First-principles data

Ir2Pd (I4/mmm) (-2% uniaxial strain along [001]) was studied in GGA-PBE, where its volume equals 14.7 Å³ per atom.
Within GGA-PBE, tetragonal CaRuO$_{2}$S (No. 123) is found to have a volume of 15.1 Å³ per atom.
VWN2 (Pmn21) was studied in GGA-PBEsol, where its volume equals 11.1 Å³ per atom.
B2 YAu (on the lattice of YZn) was studied in GGA-PBE, where its bulk modulus equals 93 GPa.
A two-dimensional (2D) nanosheet of MoSe$_{2}$ was studied in PBE0@PBE, where its electron affinity equals 3.04 eV.
EuH2 (Fm-3m) was studied in PBE+U, where its magnetic moment equals 2.33 μB per atom.
Within vdW-DF-cx, NbMoTe4 (P-6m2) (+3.6% biaxial strain in the (0001) plane) is found to have a density of states within about 0.2 eV of the Fermi level of 0.537 states/eV per atom.
monoclinic Rb$_{2}$Mg$_{8}$YLuSb$_{8}$ (No. 12) (-2% biaxial strain in the (001) plane) was studied in r2SCAN0, where its calculated smallest direct gap equals 1.916 eV.
Within r2SCAN+rVV10, monoclinic WMoS$_{3}$Se (No. 8) is found to have a hole mass (harmonic mean over directions) of 0.688 m_e.
tetragonal Mn$_{2}$NiZn (No. 123) was studied in GGA-PBE, where its density of states within about 0.2 eV of the Fermi level equals 0.676 states/eV per atom, its mean Fermi velocity equals 3.191 10⁵ m/s, its spin polarisation near the Fermi level equals -46.02 % and its largest spin moment on one atom equals 3.141 μB.
Within revPBE, hexagonal NbW$_{3}$S$_{8}$ (No. 187) (+2.4% biaxial strain in the (0001) plane) (remark: doubtful: the average over energy may be far from the value at the Fermi level itself, and can even change the other way) is found to have a density of states within about 0.4 eV of the Fermi level of 0.191 states/eV per atom.
orthorhombic AgBiO$_{2}$ (No. 26) (+1% biaxial strain in the (001) plane) was studied in PBE+D3, where its calculated smallest direct gap equals 0.664 eV.